compound, system, functional, remark, result
F-43m InP containing 7.3×10²⁰ cm⁻³ of Be_In defects (3.7% of In sites), "regular array of uncharged dopant atoms, r2SCAN+rVV10-optimized cell of the undoped host, spin-orbit effects omitted", r2SCAN, not checked against measurements, "host-core-aligned shift of the valence band maximum (VBM) with doping 0.037 eV; fraction of spectral weight preserved at the valence band edge 98 %; projection of the VBM state onto Be 0.3 %; shift of the conduction band minimum on doping, referenced to the host atomic cores 0.057 eV; spectral weight retained by the conduction band edge 100 %; fraction of the conduction band edge state on beryllium 0.8 %"
β-Ga2O3 (C2/m) with 4.17% Sn occupancy of the Ga sublattice (N_Sn = 1.6×10²¹ cm⁻³), "uncharged dopants in a regular array, each next to 6 oxygen atoms, r2SCAN lattice as before doping, mirror-only site symmetry, SOC ignored", HSE06 on r2SCAN geometries, not checked against measurements, "host-core-aligned shift of the valence band maximum (VBM) with doping -0.063 eV; fraction of spectral weight preserved at the valence band edge 96 %; projection of the VBM state onto Sn 0.1 %; shift of the conduction band minimum on doping, referenced to the host atomic cores -0.312 eV; spectral weight retained by the conduction band edge 98 %; fraction of the conduction band edge state on tin 5.7 %"
"Al-doped In2O3 (Ia-3, 6.25% of In sites substituted, 1.9×10²¹ cm⁻³)", "neutral dopant in a periodic supercell, site coordinated by 6 O, undoped r2SCAN lattice parameters, site symmetry -3, without SOC", TASK on r2SCAN geometries, "not checked against measurements; another form is close in energy, and other methods may prefer it", "host-core-aligned shift of the valence band maximum (VBM) with doping 0.047 eV; fraction of spectral weight preserved at the valence band edge 89 %; projection of the VBM state onto Al 0.1 %; shift of the conduction band minimum on doping, referenced to the host atomic cores 0.061 eV; spectral weight retained by the conduction band edge 100 %; fraction of the conduction band edge state on aluminum 1.2 %"
Si (Fd-3m) with C on 1.56% of the Si sites (7.7×10²⁰ cm⁻³), "periodic array of neutral dopants, at the undoped r2SCAN lattice, no spin-orbit coupling", HSE06 on r2SCAN geometries, not checked against measurements, "host-core-aligned shift of the valence band maximum (VBM) with doping 0.003 eV; fraction of spectral weight preserved at the valence band edge 96 %; projection of the VBM state onto C 1.4 %; shift of the conduction band minimum on doping, referenced to the host atomic cores 0.001 eV; spectral weight retained by the conduction band edge 94 %; fraction of the conduction band edge state on carbon 1.8 %"
F-43m SiGe containing 2.2×10²⁰ cm⁻³ of Al_Si defects (0.926% of Si sites), "neutral dopants arranged periodically in an ordered alloy, fixed undoped r2SCAN cell, without spin-orbit interaction", r2SCAN, not checked against measurements, "host-core-aligned shift of the valence band maximum (VBM) with doping 0.037 eV; fraction of spectral weight preserved at the valence band edge 98 %; projection of the VBM state onto Al 0.8 %; shift of the conduction band minimum on doping, referenced to the host atomic cores 0.016 eV; spectral weight retained by the conduction band edge 99 %; fraction of the conduction band edge state on aluminum 0.2 %"
3C-SiC (F-43m) with Ge on 1.56% of the Si sites (7.6×10²⁰ cm⁻³), "periodic array of neutral dopants, at the undoped r2SCAN lattice, no spin-orbit coupling", r2SCAN, not checked against measurements, "host-core-aligned shift of the valence band maximum (VBM) with doping 0.006 eV; fraction of spectral weight preserved at the valence band edge 99 %; projection of the VBM state onto Ge 0.7 %; shift of the conduction band minimum on doping, referenced to the host atomic cores 0.010 eV; spectral weight retained by the conduction band edge 100 %; fraction of the conduction band edge state on germanium 1.2 %"
2H-phase WS2 (P63/mmc) with 1% As-for-S substitution (dopant concentration 3.7×10²⁰ cm⁻³), "layered bulk, neutral dopants in a periodic supercell, undoped r2SCAN+rVV10 lattice parameters, without SOC", r2SCAN on r2SCAN+rVV10 geometries, not checked against measurements, "host-core-aligned shift of the valence band maximum (VBM) with doping 0.041 eV; fraction of spectral weight preserved at the valence band edge 98 %; projection of the VBM state onto As 1.2 %; shift of the conduction band minimum on doping, referenced to the host atomic cores 0.012 eV; spectral weight retained by the conduction band edge 99 %; fraction of the conduction band edge state on arsenic 0.2 %"
"Ge:Te (Fd-3m, 3.12 at.% substitutional, N_Te = 1.4×10²¹ cm⁻³)", "periodic neutral impurities, r2SCAN lattice of the undoped host, spin-orbit coupling neglected, conduction band minimum taken at the L point", HSE06 on r2SCAN geometries, not checked against measurements, "host-core-aligned shift of the valence band maximum (VBM) with doping -0.176 eV; fraction of spectral weight preserved at the valence band edge 95 %; projection of the VBM state onto Te 4.6 %; shift of the conduction band minimum on doping, referenced to the host atomic cores -0.192 eV; spectral weight retained by the conduction band edge 97 %; fraction of the conduction band edge state on tellurium 3.7 %"
SnO2 (P42/mnm) doped on the O site at an atomic ratio Br/(Br+O) of 2.08% (1.1×10²¹ cm⁻³), "periodic array of neutral dopants, at the undoped r2SCAN lattice, site symmetry m, no spin-orbit coupling", TASK on r2SCAN geometries, "not checked against measurements; another form is close in energy, and other methods may prefer it", "host-core-aligned shift of the valence band maximum (VBM) with doping -0.021 eV; fraction of spectral weight preserved at the valence band edge 88 %; projection of the VBM state onto Br 2.3 %; shift of the conduction band minimum on doping, referenced to the host atomic cores -0.039 eV; spectral weight retained by the conduction band edge 98 %; fraction of the conduction band edge state on bromine 1.3 %"
cubic In2O3 (space group Ia-3) in which Al replaces 3.12% of the In atoms (9.5×10²⁰ cm⁻³), "neutral dopant in a periodic supercell, site coordinated by 6 O, undoped r2SCAN lattice parameters, site symmetry -3, without SOC", LAK on r2SCAN geometries, "not checked against measurements; another form is close in energy, and other methods may prefer it", "host-core-aligned shift of the valence band maximum (VBM) with doping 0.026 eV; fraction of spectral weight preserved at the valence band edge 93 %; projection of the VBM state onto Al 0.1 %; shift of the conduction band minimum on doping, referenced to the host atomic cores 0.015 eV; spectral weight retained by the conduction band edge 100 %; fraction of the conduction band edge state on aluminum 0.8 %"
vanadium-doped 2H-MoSe2 (P63/mmc) at a doping concentration of 2.0×10²¹ cm⁻³ (12.5% of Mo sites), "layered bulk, neutral dopants in a periodic supercell, undoped r2SCAN+rVV10 lattice parameters, without SOC", LAK on r2SCAN+rVV10 geometries, not checked against measurements, "host-core-aligned shift of the valence band maximum (VBM) with doping 0.220 eV; fraction of spectral weight preserved at the valence band edge 85 %; projection of the VBM state onto V 20 %; valence-band-edge spin splitting ΔE_v (minority − majority) 0.180 eV; shift of the conduction band minimum on doping, referenced to the host atomic cores 0.090 eV; spectral weight retained by the conduction band edge 97 %"
SnO2 (P42/mnm) with H on 1.56% of the O sites (8.6×10²⁰ cm⁻³), "periodic array of neutral dopants, at the undoped r2SCAN lattice, no spin-orbit coupling", r2SCAN, not checked against measurements, "host-core-aligned shift of the valence band maximum (VBM) with doping -0.033 eV; fraction of spectral weight preserved at the valence band edge 96 %; projection of the VBM state onto H 0.0 %; shift of the conduction band minimum on doping, referenced to the host atomic cores 0.161 eV; spectral weight retained by the conduction band edge 95 %; fraction of the conduction band edge state on hydrogen 1.7 %"
F-43m InAs containing 6.6×10²⁰ cm⁻³ of Zn_In defects (3.7% of In sites), "regular array of uncharged dopant atoms, r2SCAN+rVV10-optimized cell of the undoped host, spin-orbit effects omitted", LAK on r2SCAN geometries, not checked against measurements, "host-core-aligned shift of the valence band maximum (VBM) with doping 0.064 eV; fraction of spectral weight preserved at the valence band edge 98 %; projection of the VBM state onto Zn 1.7 %; shift of the conduction band minimum on doping, referenced to the host atomic cores 0.056 eV; spectral weight retained by the conduction band edge 100 %; fraction of the conduction band edge state on zinc 1.3 %"
2H-phase WS2 (P63/mmc) with 3.12% Nb-for-W substitution (dopant concentration 5.7×10²⁰ cm⁻³), "layered bulk, neutral dopants in a periodic supercell, undoped r2SCAN+rVV10 lattice parameters, without SOC", HSE06 on r2SCAN+rVV10 geometries, not checked against measurements, "host-core-aligned shift of the valence band maximum (VBM) with doping 0.116 eV; fraction of spectral weight preserved at the valence band edge 97 %; projection of the VBM state onto Nb 3.2 %; shift of the conduction band minimum on doping, referenced to the host atomic cores 0.029 eV; spectral weight retained by the conduction band edge 98 %; fraction of the conduction band edge state on niobium 0.8 %"
"3C-SiC:Sb (F-43m, [Sb] = 1.5×10²¹ cm⁻³, 3.12% of Si sites)", "periodic neutral impurities, r2SCAN lattice of the undoped host, spin-orbit coupling neglected", r2SCAN, not checked against measurements, "host-core-aligned shift of the valence band maximum (VBM) with doping -0.064 eV; fraction of spectral weight preserved at the valence band edge 99 %; projection of the VBM state onto Sb 1.5 %; shift of the conduction band minimum on doping, referenced to the host atomic cores -0.084 eV; spectral weight retained by the conduction band edge 99 %; fraction of the conduction band edge state on antimony 8.1 %"
F-43m InAs containing 6.6×10²⁰ cm⁻³ of Mg_In defects (3.7% of In sites), "regular array of uncharged dopant atoms, r2SCAN+rVV10-optimized cell of the undoped host, spin-orbit effects omitted", HSE06 on r2SCAN geometries, not checked against measurements, "host-core-aligned shift of the valence band maximum (VBM) with doping 0.054 eV; fraction of spectral weight preserved at the valence band edge 99 %; projection of the VBM state onto Mg 0.3 %; shift of the conduction band minimum on doping, referenced to the host atomic cores 0.103 eV; spectral weight retained by the conduction band edge 97 %; fraction of the conduction band edge state on magnesium 0.4 %"
F-43m InAs containing 5.6×10²⁰ cm⁻³ of C_As defects (3.12% of As sites), "regular array of uncharged dopant atoms, r2SCAN+rVV10-optimized cell of the undoped host, spin-orbit effects omitted", TASK on r2SCAN geometries, not checked against measurements, "host-core-aligned shift of the valence band maximum (VBM) with doping 0.032 eV; fraction of spectral weight preserved at the valence band edge 98 %; projection of the VBM state onto C 2.1 %; shift of the conduction band minimum on doping, referenced to the host atomic cores -0.078 eV; spectral weight retained by the conduction band edge 96 %; fraction of the conduction band edge state on carbon 2.7 %"
GaN (P63mc) with Si on 2.78% of the Ga sites (1.2×10²¹ cm⁻³), "periodic array of neutral dopants, at the undoped r2SCAN lattice, no spin-orbit coupling", r2SCAN, not checked against measurements, "host-core-aligned shift of the valence band maximum (VBM) with doping -0.049 eV; fraction of spectral weight preserved at the valence band edge 93 %; projection of the VBM state onto Si 0.2 %; shift of the conduction band minimum on doping, referenced to the host atomic cores -0.066 eV; spectral weight retained by the conduction band edge 99 %; fraction of the conduction band edge state on silicon 0.9 %"
GaAs (F-43m) with C on 3.12% of the As sites (6.9×10²⁰ cm⁻³), "periodic array of neutral dopants, at the undoped r2SCAN lattice, no spin-orbit coupling", r2SCAN, not checked against measurements, "host-core-aligned shift of the valence band maximum (VBM) with doping 0.028 eV; fraction of spectral weight preserved at the valence band edge 98 %; projection of the VBM state onto C 1.7 %; shift of the conduction band minimum on doping, referenced to the host atomic cores -0.134 eV; spectral weight retained by the conduction band edge 86 %; fraction of the conduction band edge state on carbon 3.4 %"
"4.5×10²⁰ cm⁻³ B-doped SiC (polytype 3C, F-43m, Si-site dopant fraction 0.926%)", "periodic neutral impurities, r2SCAN lattice of the undoped host, spin-orbit coupling neglected", LAK on r2SCAN geometries, not checked against measurements, "host-core-aligned shift of the valence band maximum (VBM) with doping 0.073 eV; fraction of spectral weight preserved at the valence band edge 93 %; projection of the VBM state onto B 1.0 %; shift of the conduction band minimum on doping, referenced to the host atomic cores 0.039 eV; spectral weight retained by the conduction band edge 100 %; fraction of the conduction band edge state on boron 0.1 %"
"4H-SiC:P (P63mc, [P] = 3.0×10²¹ cm⁻³, 6.25% of C sites)", "ordered array of neutral impurities on hexagonal (h) sites, 4 nearest-neighbor Si, pure host's r2SCAN lattice, local symmetry 3m, spin-orbit coupling neglected", HSE06 on r2SCAN geometries, "not checked against measurements; another form is close in energy, and other methods may prefer it; its carriers are neither clearly free nor bound", host-core-aligned shift of the valence band maximum (VBM) with doping 0.356 eV; fraction of spectral weight preserved at the valence band edge 62 %; projection of the VBM state onto P 28 %
heavily doped InGaZnO4 (R3m) in which 3.1×10²¹ fluorine atoms per cm³ replace 6.25% of the oxygen atoms, "crystal with Ga and Zn in separate layers, periodic array of neutral dopants, site beside 1 Ga and 3 Zn, at the undoped r2SCAN lattice, site symmetry 3m, no spin-orbit coupling", HSE06 on r2SCAN geometries, "not checked against measurements; another form is close in energy, and other methods may prefer it", "host-core-aligned shift of the valence band maximum (VBM) with doping -0.270 eV; fraction of spectral weight preserved at the valence band edge 59 %; projection of the VBM state onto F 0.5 %; shift of the conduction band minimum on doping, referenced to the host atomic cores -0.436 eV; spectral weight retained by the conduction band edge 98 %; fraction of the conduction band edge state on fluorine 1.0 %"
heavily doped InGaZnO4 (R3m) in which 1.4×10²¹ antimony atoms per cm³ replace 11.1% of the indium atoms, "layered Ga/Zn ordering, periodically repeated neutral impurities, r2SCAN lattice of the pure host crystal, spin-orbit coupling not included", LAK on r2SCAN geometries, not checked against measurements, host-core-aligned shift of the valence band maximum (VBM) with doping -0.003 eV; fraction of spectral weight preserved at the valence band edge 99 %; projection of the VBM state onto Sb 0.0 %
Si (Fd-3m) with Te on 0.781% of the Si sites (3.9×10²⁰ cm⁻³), "periodic array of neutral dopants, at the undoped r2SCAN lattice, no spin-orbit coupling", LAK on r2SCAN geometries, not checked against measurements, "host-core-aligned shift of the valence band maximum (VBM) with doping -0.040 eV; fraction of spectral weight preserved at the valence band edge 99 %; projection of the VBM state onto Te 1.1 %; shift of the conduction band minimum on doping, referenced to the host atomic cores -0.125 eV; spectral weight retained by the conduction band edge 78 %; fraction of the conduction band edge state on tellurium 8.8 %"
SnO2 (P42/mnm) doped on the Sn site at an atomic ratio Hf/(Hf+Sn) of 4.17% (1.1×10²¹ cm⁻³), "periodic neutral impurities, r2SCAN lattice of the undoped host, spin-orbit coupling neglected", LAK on r2SCAN geometries, not checked against measurements, "host-core-aligned shift of the valence band maximum (VBM) with doping 0.001 eV; fraction of spectral weight preserved at the valence band edge 100 %; projection of the VBM state onto Hf 0.0 %; shift of the conduction band minimum on doping, referenced to the host atomic cores 0.150 eV; spectral weight retained by the conduction band edge 96 %; fraction of the conduction band edge state on hafnium 0.8 %"
"Zn-site-doped ZnO (P63mc, [In]/([In]+[Zn]) = 2.78%, N_In = 1.2×10²¹ cm⁻³)", "periodic neutral impurities, r2SCAN lattice of the undoped host, spin-orbit coupling neglected", HSE06 on r2SCAN geometries, not checked against measurements, "host-core-aligned shift of the valence band maximum (VBM) with doping -0.024 eV; fraction of spectral weight preserved at the valence band edge 95 %; projection of the VBM state onto In 0.1 %; shift of the conduction band minimum on doping, referenced to the host atomic cores -0.266 eV; spectral weight retained by the conduction band edge 98 %; fraction of the conduction band edge state on indium 6.0 %"
"7.6×10²⁰ cm⁻³ Sn-doped SiC (polytype 3C, F-43m, Si-site dopant fraction 1.56%)", "periodic neutral impurities, r2SCAN lattice of the undoped host, spin-orbit coupling neglected", HSE06 on r2SCAN geometries, not checked against measurements, "host-core-aligned shift of the valence band maximum (VBM) with doping 0.014 eV; fraction of spectral weight preserved at the valence band edge 95 %; projection of the VBM state onto Sn 2.0 %; shift of the conduction band minimum on doping, referenced to the host atomic cores 0.007 eV; spectral weight retained by the conduction band edge 99 %; fraction of the conduction band edge state on tin 2.0 %"
4H-SiC (P63mc) with Te on 2.08% of the Si sites (1.0×10²¹ cm⁻³), "periodic array of neutral dopants, site beside 4 C (hexagonal), at the undoped r2SCAN lattice, site symmetry 3m, no spin-orbit coupling", r2SCAN, "not checked against measurements; another form is close in energy, and other methods may prefer it", host-core-aligned shift of the valence band maximum (VBM) with doping -0.040 eV; fraction of spectral weight preserved at the valence band edge 98 %; projection of the VBM state onto Te 0.6 %
"Nb-substituted 2H-MoSe2 (P63/mmc, 12.5% of the Mo sublattice, 2.0×10²¹ dopants/cm³)", "layered bulk, neutral dopants in a periodic supercell, undoped r2SCAN+rVV10 lattice parameters, without SOC", r2SCAN on r2SCAN+rVV10 geometries, not checked against measurements, "host-core-aligned shift of the valence band maximum (VBM) with doping 0.178 eV; fraction of spectral weight preserved at the valence band edge 93 %; projection of the VBM state onto Nb 9.6 %; shift of the conduction band minimum on doping, referenced to the host atomic cores 0.094 eV; spectral weight retained by the conduction band edge 94 %; fraction of the conduction band edge state on niobium 2.2 %"
tetragonal SnO2 (P42/mnm) doped with 8.6×10²⁰ cm⁻³ Ge (3.12% of the Sn sites), "periodic neutral impurities, r2SCAN lattice of the undoped host, spin-orbit coupling neglected", r2SCAN, not checked against measurements, "host-core-aligned shift of the valence band maximum (VBM) with doping 0.043 eV; fraction of spectral weight preserved at the valence band edge 97 %; projection of the VBM state onto Ge 0.0 %; shift of the conduction band minimum on doping, referenced to the host atomic cores -0.061 eV; spectral weight retained by the conduction band edge 99 %; fraction of the conduction band edge state on germanium 2.3 %"
F-43m InP containing 6.1×10²⁰ cm⁻³ of C_P defects (3.12% of P sites), "regular array of uncharged dopant atoms, r2SCAN+rVV10-optimized cell of the undoped host, spin-orbit effects omitted", r2SCAN, not checked against measurements, "host-core-aligned shift of the valence band maximum (VBM) with doping 0.045 eV; fraction of spectral weight preserved at the valence band edge 99 %; projection of the VBM state onto C 2.7 %; shift of the conduction band minimum on doping, referenced to the host atomic cores -0.065 eV; spectral weight retained by the conduction band edge 96 %; fraction of the conduction band edge state on carbon 2.5 %"
GaAs (F-43m) with Se on 3.12% of the As sites (6.9×10²⁰ cm⁻³), "periodic array of neutral dopants, at the undoped r2SCAN lattice, no spin-orbit coupling", LAK on r2SCAN geometries, not checked against measurements, "host-core-aligned shift of the valence band maximum (VBM) with doping -0.071 eV; fraction of spectral weight preserved at the valence band edge 99 %; projection of the VBM state onto Se 1.6 %; shift of the conduction band minimum on doping, referenced to the host atomic cores -0.127 eV; spectral weight retained by the conduction band edge 84 %; fraction of the conduction band edge state on selenium 3.4 %"